DFT results

[MVS] YAuIn(10-10) slab (#189), 19.8 Å thick: E_vac − EF = 3.48 eV
[GGA-PBEsol] gallium antimonate (#30): me* = 0.21 m_0